According to HSE06@PBE, AlBNP in P-6m2, #187 (ε_biax = +1.5% in the (0001) plane, all other strains zero) has a calculated smallest direct gap of 1.593 eV.
At the PBE0@PBE level, AlB5N6 in Amm2, #38 (P = 1 GPa) shows a calculated smallest direct gap of 5.430 eV.